Calculated properties

Calculations on an ordered monolayer of the carboxylic acid C11H5F17O2 (R-COOH → RCOO* + ½ H2, R = 1H,1H,2H,2H-perfluorodecyl) on bare Pt(111) (3.75 molecules per nm², 1 per cell) with rev-vdW-DF2 (remark: this kind of calculation missed its lab check; such tilts were far too large) yield a tail-group tilt (from surface normal) of 32 deg. With rev-vdW-DF2, we obtain for an ordered monolayer of the alkyne C12H5F17 (R-C≡CH → RCC* + ½ H2, R = 1H,1H,2H,2H-perfluorodecyl) on bare Cu(100) (2.63 molecules per nm², 1 per cell) (remark: this kind of calculation missed its lab check; such tilts were far too large) a tail-group tilt (from surface normal) of 52 deg.